Simulation summary

Crystal & Space group & Case & Method & Remark & Result \\
\hline
4H-carborundum & P6₃mc & Y_{Si}, 4H, Si(k) site, neutral charge state, 1 unpaired electron & r²SCAN + T-matrix & not checked against measurements; leaves out scattering by the defect's spin or reorientation; rough, as its electronic state depends on the k-points & lowest resonance frequency in phonon scattering from the phase shifts, including broad resonances 3.0 THz \\
HfSiO4 & I41/amd & La on Hf's site next to a vacancy of O, charge -2, spin 1/2, about Cs symmetry, nucleus: O with 1 Si at 1.72 Å and 2 Hf at 2.07 to 2.19 Å, 4.34 Å from the atom with the most spin, mean of 2 alike & r²SCAN on HSE06 geometries & in a test radical the isotropic part was over 25% off the all-electron value & isotropic part of the ¹⁷O hyperfine tensor -23.6 MHz; ¹⁷O anisotropic hfi parameter (A∥ − a)/2 -2.44 MHz \\
wurtzite gallium mononitride & - & Rh_{Ga}, charge 0, spin 1, about C3v symmetry, nucleus: Ga with 4 N at 1.92 to 1.95 Å, 3.22 Å from the atom with the most spin, mean of 6 alike & HSE & the isotropic part lacks core polarization & Fermi contact term for ⁶⁹Ga 3.51 MHz; anisotropic part (A∥ − a_iso)/2 of the ⁶⁹Ga hyperfine interaction -1.09 MHz \\
ZrSiO4 & I41/amd & P on Si's site next to P on Si's site, in its lowest form at each charge & DD-r²SCAN & the pair may not be bound; not checked against measurements & ΔV_rel (q = -2, E_F = E_V) 10.2 Å³; relaxation volume in charge state -2 with the Fermi level at the conduction band minimum 1.6 Å³; linear strain dependence of the formation energy under in-plane biaxial tension on (001), defect charge -2, Fermi level pinned at the valence band edge -52 meV/%; minimum ∂E_form/∂ε over orientations, uniaxial tension along [100] with lateral relaxation, charge state -2, Fermi level at E_v -36 meV/%; strain coefficient of the formation energy (tension positive) for uniaxial loading along [100] with free lateral relaxation, most positive over orientations, charge -2, Fermi level at E_V -13 meV/% \\
(0001) face of β-Si₃N₄ bearing 6.0 NH₂ and 6.0 NH per 100 Å² & - & reaction Si-N-H* + Ti(NMe2)4 → Si-N-Ti(NMe2)3* + HNMe2 (next cycle's ligand exchange; following N-H* + SiCl4 → N-SiCl3* + HCl and then N-SiCl3* + NH3 → N-SiCl2(NH2)* + HCl and then N-SiCl2(NH2)* + NH3 → N-SiCl(NH2)2* + HCl and then N-SiCl(NH2)2* + NH3 → N-Si(NH2)3* + HCl; the grafted Si is bonded to one NH of the surface), cell area 1.50 nm² & RPBE//r²SCAN+rVV10 & not checked against measurements & adsorption energy prior to reaction (negative values indicate binding) 0.52 eV; reaction energy with reactants and products at infinite separation 0.37 eV; energy of reaction with all products still adsorbed, relative to the isolated reactants 1.33 eV \\
CCHCHCHCO(a) → CCHCHCHC(a) + O(a) on the Ir(100) facet & - & - & optB88-vdW//rev-vdW-DF2 & not checked against measurements & Δ_rE for separately adsorbed species -0.09 eV \\
bare Si0.5Ge0.5(100), with buckled dimers (p(2×2)) & - & etch step CH2F2(g) → CH2F (on 1 Ge) + F (on 1 Si) (CH2F2 breaking its C-F bond), 1.22 nm² cell & HSE06-D3(BJ)//r²SCAN+rVV10 & not checked against measurements; one random arrangement of the alloy & pre-reaction adsorption energy (negative = favorable) -0.26 eV; energy change on forming the product from the separated reactants -2.36 eV \\
Mo(CH3C(O)CC(CH3)O)(acac) adsorbed on Mo(110) precovered with 11.4 O per nm² & - & 1.75 nm² cell, acac: acetylacetonate & rev-vdW-DF2 & the layer rearranges into a higher form than its reference, and a lower one may exist; an adsorbed state may be short-lived; the layer has a lower arrangement that the search missed & q_Bader(ads) -0.27 e; Δφ on adsorption -1.47 eV; harmonic ν_max of the adsorbate 3124 1/cm \\
HfO₂ (amorphous, 6.7 surface F per nm²) & - & surface Hf atom (bonded to 3 O and 3 F, and to O of the adsorbate; 2.7 Å below the adsorbate-free surface's top heavy atom) beside intact adsorbed MoO2Cl2, θ = 0.84 nm⁻² & r²SCAN ΔSCF on r²SCAN+rVV10 geometries & its lab check passed, but had no case like this; one small patch, and a learned potential made the glass; the surface is metastable, as it has a lower form; at best metastable, as a reacted form is lower; less sure for a transition metal in a compound & Hf 4f7/2 binding energy shift relative to the substrate peak 0.72 eV; initial-state contribution to the Hf 4f7/2 core-level shift relative to the substrate peak 0.56 eV; core-hole screening contribution to the Hf 4f7/2 BE shift relative to the substrate signal 0.16 eV \\
CuAu-I ordered InGaAs₂ & - & Sb_{Ga}, total magnetic moment 0 μB for q = +2 and 1 μB for q = +1 & r²SCAN & such barriers missed their lab check, and real ones can be far lower & classical electron capture barrier at charge +2 from the configuration coordinate diagram 0.02 eV; non-radiative electron-capture barrier by Marcus theory, starting from charge state +2 0.02 eV; classical hole trapping barrier from configuration-coordinate potential energy curves, defect charge +1 before capture 0.01 eV; Marcus barrier for hole capture in charge state +1 0.01 eV \\
protolytic elimination of HF from PtF₆ + H₂O₂ to form Pt(OOH)F₅ in the gas phase & - & - & ωB97X-D3(BJ) & a species has a lower, rearranged form & r_Pt–O (new bond in product 1) 2.06 Å; Pt–O Mayer bond order in the first product (new bond) 0.50; Pt Hirshfeld charge (first product) 0.88 e \\
SiHCl₃(ads) → SiHCl₂(ads) + Cl(ads) on acac-precovered (1.9 nm⁻²) Ni/Si-terminated NiSi(111) & - & 1.54 nm² cell, acac: acetylacetonate & optB88-vdW//rev-vdW-DF2 & the same calculation in rev-vdW-DF2 missed its lab check on clean surfaces' barriers; the path may rise further; only an estimate, as no saddle converged & reaction barrier measured from the adsorbed reactant 0.51 eV; reverse activation barrier from the separately adsorbed products 1.66 eV; transition-state energy referenced to the vapour-phase reactant -0.13 eV \\